bare wurtzite ZnO(10-10), reaction SiH3* → SiH2* + H* (further dissociation; following SiH3(NiPr2) → SiH3* + NiPr2*; the grafted Si is bonded to one O of the surface), 1.34 nm² cell
functional: r2SCAN+rVV10
remark: not checked against measurements
reaction barrier: 0.30 eV
reverse activation energy: 0.67 eV

thermal ALD of MoSi2 on Si-terminated tetragonal MoSi2(112) from MoH2Cp2, then SiCl4, then H2, doses: 10 Pa for 2 s then 100 Pa for 10 s then 100 Pa for 10 s, with 5 s purges
functional: a mean-field microkinetic model on r2SCAN+rVV10//rev-vdW-DF2 (worse than guessing on published processes)
remark: this model missed its lab check; growth from the precursor alone may be false; the model has no sink for the precursor's carbon, so any that stays limits growth; saturation is unsure, as dense layers rebuild the surface; no growth of MoSi2, with solid SiC favoured; that may be false, as this functional puts deposition too far uphill
net Mo atom uptake per ALD cycle at 300 °C: 0.00 atoms/nm²
net Si atom uptake per ALD cycle at 300 °C: 0.00 atoms/nm²

gaseous AlMe2(OSiMe3), name: dimethyl(trimethylsiloxo)aluminium
functional: binary-encounter-Bethe (BEB) theory on G0W0 levels//ωB97X-D3(BJ)
remark: this method missed its lab check
σ_max (total electron-impact ionization): 24.2 Å²

Hf0.5Zr0.5O2 in the antipolar Pbca structure with a cation-site Ce doping level of 12.5%, clamped to the polar phase's (001) plane at +2% biaxial strain, in its own lowest orientation, one quasi-random Hf14Zr14Ce4O64 cell
functional: r2SCAN+rVV10
remark: not checked against measurements
shortest lattice parameter of the pseudocubic cell: 4.990 Å
pseudocubic lattice parameter b_pc, with a_pc ≤ b_pc ≤ c_pc: 5.195 Å
pseudocubic long-axis length: 5.394 Å

α-quartz SiO2(0001) (bare, siloxane-bridged surface, no silanols), etch step (*O)SiF3 + H2O(g) → *OH + SiF3(OH)(g) (H2O breaking the last Si-O back bond; once the site has reacted with 3 HF), 1.44 nm² cell
functional: HSE06-D3(BJ)//r2SCAN+rVV10 with a CCSD(T) cluster correction
remark: r2SCAN+rVV10 missed its lab check on barriers
intrinsic activation barrier (referenced to the adsorbed reactants): 1.51 eV
ΔE‡ measured from the separated reactants: 0.96 eV
reverse barrier height measured from the adsorbed product state: 1.35 eV

gaseous AsH(iPr), name: hydrido(isopropyl)arsenic
functional: binary-encounter-Bethe (BEB) theory on G0W0 levels//ωB97X-D3(BJ)
remark: not checked against measurements
k_iz (Maxwellian, T_e = 2 eV): 5.2e-16 m³/s
k_iz (Maxwellian, T_e = 3 eV): 3.7e-15 m³/s
k_iz (Maxwellian, T_e = 5 eV): 2.2e-14 m³/s
k_iz (Maxwellian, T_e = 10 eV): 1e-13 m³/s

clean anatase-TiO2(101) slab, surface Ti atom (bonded to 5 O, and to S of the adsorbate; 0.8 Å below the adsorbate-free surface's top heavy atom) beside intact adsorbed MeSH, coverage 0.86 per nm²
functional: PBEsol ΔSCF on r2SCAN+rVV10 geometries
remark: its lab check passed, but had no case like this; less sure for a transition metal in a compound
Ti 2p3/2 BE shift from the substrate signal: -0.10 eV

SnO2 (P42/mnm) with Pb on 2.08% of the Sn sites (5.7×10²⁰ cm⁻³), periodic array of neutral dopants, at the undoped r2SCAN lattice, no spin-orbit coupling
functional: r2SCAN
remark: not checked against measurements
VBM energy of the doped crystal relative to the pristine VBM, after alignment at the host cores: -0.006 eV
valence-band-edge spectral weight after doping: 100 %
Pb contribution to the valence band maximum: 0.0 %
CBM energy of the doped crystal relative to the pristine CBM, after alignment at the host cores: -0.067 eV
conduction-band-edge spectral weight after doping: 98 %
proportion of the CBM wavefunction residing on Pb: 4.2 %

Os (osmium) [P63/mmc], free-standing (0001) slab, 0.65 nm thick,, 3 atomic layers, with 7.7 F atoms/nm² adsorbed in an ordered layer on the top face, 300 K, current along [11-20]
functional: r2SCAN
remark: not checked against measurements
width-normalized ballistic conductance: 8.49 G₀/nm
Sharvin conductance per unit cross section G_Sh/A: 1.01 ×10¹⁵ S/m²
ballistic conductance per unit area relative to bulk: 0.864
conductivity relative to bulk at the same constant relaxation time: 0.772
ballistic conductance relative to the clean film along the same crystal direction: 0.687

an extra Ni atom in amorphous Ta3N5, charge +2, Fermi level at mid-gap, mean over cells' lowest sites
functional: r2SCAN+rVV10 on r2SCAN geometries
remark: not checked against measurements; a learned potential made the glass
E_sol vs. bulk Ni: -0.84 eV
solution energy relative to a free Ni atom: -5.69 eV

reaction of adsorbed CoCl2 with adsorbed hydrogen to form adsorbed CoCl and adsorbed HCl on Al/Co-terminated CoAl(110) carrying 6.6 preadsorbed H atoms per nm², 0.91 nm² cell
functional: rev-vdW-DF2
remark: this method puts whole depositions too far uphill
reaction energy at infinite separation of the adsorbed species: 1.15 eV

the reaction Co(Me-amd)2* → Co(CH3NC(CH2)NCH3)(Me-amd)* + H* on Si-terminated CoSi2(111) precovered with 2.0 Me-amd per nm², 1.49 nm² cell, Me-amd: N,N'-dimethylacetamidinate
functional: RPBE//rev-vdW-DF2
remark: the layer rearranges into a higher form than its reference, and a lower one may exist; the reactant is unbound in this method, so this means little
E_a from the adsorbed reactant: 1.17 eV

an O vacancy near the interface of SiO2 on the polar faces of GaN, 2.8 Å into the amorphous SiO2 from interface 2, the N face, (000-1), of GaN against SiO2, total charge 0, reaction: Si-Si + H2 → Si-H + H-Si
functional: RPBE
remark: one path at one site in one model; not checked against measurements
barrier for the forward reaction: 1.44 eV
reverse activation energy: 2.28 eV
reaction energy, ΔE: -0.84 eV

reaction Mo(N(CH3)2)3(NH2)* + H* → Mo(N(CH3)2)2(NH2)* + HN(CH3)2* on Mo/N-terminated β-Mo2N(001)
functional: RPBE//rev-vdW-DF2
remark: the saddle is only one stage's, and another may be higher; DFT didn't follow the whole path
barrier height from the separately adsorbed reactants: 1.64 eV

cyclic surface species [C(CHCH2)CHCHCHCH] on the Al termination of NiAl(100)
functional: optB88-vdW//rev-vdW-DF2
remark: the same calculation in rev-vdW-DF2 missed its lab check
formation energy ΔE_f with respect to gaseous CH4 and H2: 4.99 eV

gas-phase protolytic ligand exchange between Ti(CH3)Cl3 and HN(CH3)2 forming Ti(N(CH3)2)Cl3 and CH4
functional: CCSD(T)//ωB97X-D3(BJ)
remark: the same calculation in ωB97M-V missed its lab check on transition metals' reaction enthalpies
enthalpy change from reactants to products at 298 K: -138.3 kJ mol⁻¹

lone Pd adatom on the bare (001) facet of tetragonal W2N (isotypic with β-Mo2N)
functional: rev-vdW-DF2
remark: the same calculation in r2SCAN+rVV10 missed its lab check on metal adatoms; the surface is metastable, as it has a lower form
adsorption energy relative to the free atom (negative = bound): -4.521 eV

entrance-channel complex of the gas-phase Nb(CH3O)5 + AlCl3 → Nb(CH3O)4Cl + Al(CH3O)Cl2 exchange reaction, singlet
functional: ωB97X-D3(BJ)
entropy relative to the separated reactants at 298 K and 1 bar: -184.9 J/(mol K)
overall charge on the first reactant's atoms by Hirshfeld (stockholder) partitioning: 0.38 e

gaseous CH2BrI, name: bromoiodomethane
functional: binary-encounter-Bethe (BEB) theory on G0W0 levels//ωB97X-D3(BJ)
remark: not checked against measurements
10 eV total electron ionisation (EI) cross-section: 0.0322 Å²
12 eV total electron ionisation (EI) cross-section: 1.16 Å²
15 eV total electron ionisation (EI) cross-section: 3.22 Å²
20 eV total electron ionisation (EI) cross-section: 6.31 Å²
30 eV total electron ionisation (EI) cross-section: 10.1 Å²
50 eV total electron ionisation (EI) cross-section: 12.4 Å²

splitting of C2H5* into CH3* and CH2* on the Ni2Al3(10-11) surface with aluminum as the outermost layer
functional: rev-vdW-DF2
stretched C–C distance of the dissociating bond in the transition state: 2.23 Å
abs(ν_imag) at the TS, rigid slab: 473 cm⁻¹
net Bader charge of the adsorbate at the transition state: -1.23 e
zero-point energy correction to the forward activation energy: -0.12 eV

α-Al2O3 [R-3c], Y on Al's site next to Y on Al's site, in its lowest form at each charge
functional: HSE06
remark: the supercell may bias an open shell's anisotropy; a charge isn't stable at this strain; not checked against measurements
thermodynamic transition level ε(0/-1) relative to the valence band maximum under +2% biaxial strain in the (001) plane: 7.672 eV

gaseous MgCp(SiMe3)⁺, doublet, cation of: (cyclopentadienyl)(trimethylsilyl)magnesium
functional: ωB97X-D3(BJ)
distance from central Mg to ligand C: 2.250 Å
Mg–Si interatomic distance: 2.786 Å
Cnt–Mg–Si angle (Cnt = cyclopentadienyl centroid): 179 °

amorphous HfO2 with 6.7 F per nm², ligand transfer F* + BBr3 → Br* + BFBr2, which hands Br to a top Hf atom (originally bonded to 5 F and 1 O), 1.19 nm² cell
functional: r2SCAN+rVV10
remark: one patch of a glass that a learned potential made; the surface is metastable, as it has a lower form
ZPVE correction to the adsorption energy before reaction: 0.02 eV
ZPE(separated products) − ZPE(separated reactants): 0.02 eV

GaN (gallium(III) nitride), Mn–vacancy complex (MnGa–VN), in its lowest form at each charge
functional: HSE06
remark: not checked against measurements
shift of the defect formation energy on -1.5% hydrostatic volume change, q = -1, Fermi level pinned at the valence band maximum: -34 meV
change in defect formation energy at -2% biaxial strain in the (001) plane for charge state -1, with the Fermi level at the VBM: -356 meV
strain-induced shift in formation energy for the lowest-energy defect orientation, uniaxial stress along [100], -1% strain, q = -1, E_F = E_VBM: -89 meV
strain-induced shift in formation energy for the lowest-energy defect orientation, uniaxial stress along [100], +1% strain, q = -1, E_F = E_VBM: -77 meV

Ge(111):H, one H on each top Ge atom, after substituting Cl for 2.4 H per nm², reaction H(surface) + HCl(g) → Cl(surface) + H2(g), 1.25 nm² cell
functional: r2SCAN+rVV10
remark: this method missed its lab check on metals
mean differential reaction energy over the range from zero to this coverage: -0.73 eV
mean reaction energy between 0.8 nm⁻² and this coverage: -0.72 eV

wurtzite AlN [P63mc], C on N's site next to Ge on Al's site, charge -1, spin 1/2, about Cs symmetry, nucleus: C with 1 Ge at 1.91 Å and 3 Al at 1.93 to 1.95 Å, part of the defect, 1.91 Å from the atom with the most spin
functional: HSE06
remark: this charge is never the stable one; rough, as it's sensitive to the k-mesh
smallest-magnitude principal value of the ¹³C hyperfine tensor: 1.53 MHz
¹³C hyperfine principal value A_2 (intermediate in magnitude): 1.64 MHz
¹³C hyperfine tensor eigenvalue with the largest absolute value: 3.95 MHz
core-polarization contribution to the ¹³C isotropic hyperfine coupling constant: 0.13 MHz

surface reaction Me-amd(ads) + CH3OH(ads) → HMe-amd(ads) + CH3O(ads) on Co(0001), HMe-amd: N,N'-dimethylacetamidine, Me-amd: N,N'-dimethylacetamidinate
functional: harmonic transition-state theory on optB88-vdW//rev-vdW-DF2
remark: the same calculation in rev-vdW-DF2 missed its lab check on barriers
log10 k_fwd (s⁻¹ per site, unit coverages) at 200 °C: 11.4
log10 k_fwd (s⁻¹ per site, unit coverages) at 300 °C: 11.4
log10 k_fwd (s⁻¹ per site, unit coverages) at 400 °C: 11.5
log10 of the reverse rate constant in s⁻¹ at 300 °C, per site at unit coverages: 10.5

Ru(0001), with a quarter layer of O in hcp hollows (2×2), F atom (bonded to C) of intact adsorbed CF2, coverage 0.99 per nm²
functional: r2SCAN on r2SCAN+rVV10 geometries
remark: at best metastable, as a reacted form is lower
F Bader charge (ground state): -0.66 e
atoms-in-molecules (AIM) charge on F with the core vacancy present and its charge counted: 0.02 e
ΔN_Bader of the adsorbate (core-hole state minus ground state, overestimates charge transfer): 0.67

amorphous In2O3, In atom (bonded to 5 O at 2.03 to 2.46 Å), defect-free, quenched sample 7
functional: r2SCAN
remark: such values missed their lab check, which had only other elements; a learned potential made the glass
¹¹⁵In C_Q: 275 MHz
electric field gradient asymmetry parameter: 0.34

an O vacancy near the interface of orthorhombic HfO2(100) on amorphous Al2O3, 3.9 Å into the amorphous Al2O3 from interface 2, at a site bonded to 3 Al
functional: HSE06
remark: one site in one model; a metastable level; this method missed its lab check
thermodynamic transition level (+1/0) with respect to the valence band maximum of orthorhombic HfO2: 3.47 eV
(+1/0) transition level below the conduction band minimum of orthorhombic HfO2: 2.56 eV
E_t − E_v (+1/0), a-Al2O3: 3.08 eV
thermodynamic transition level (+1/0), energy below the conduction band minimum of amorphous Al2O3: 2.36 eV

adsorbed CH3Cl on the Al-terminated ZrAl3(110) slab in the D0₂₃ structure
functional: rev-vdW-DF2
remark: this method missed its lab check on binding energies
harmonic Gibbs free energy of adsorption at 10 Pa and 200 °C: 0.66 eV
harmonic Gibbs free energy of adsorption at 10 Pa and 300 °C: 0.85 eV
harmonic Gibbs free energy of adsorption at 10 Pa and 400 °C: 1.05 eV

reaction Ir(hfac)(CO)2(g) + 5 HCOOH(g) → Ir(s) + 2 CO2(g) + 10 CO(g) + 5/2 H2(g) + 6 HF(g), hfac: hexafluoroacetylacetonate
functional: RPBE//rev-vdW-DF2
remark: this method missed its lab check, putting depositions too far uphill
ΔE_elec of reaction: 4.96 eV
Δ_rG at 200 °C, p_i = 1 bar for every gas: -6.52 eV
Δ_rG at 300 °C, p_i = 1 bar for every gas: -8.62 eV
Δ_rG at 400 °C, p_i = 1 bar for every gas: -10.73 eV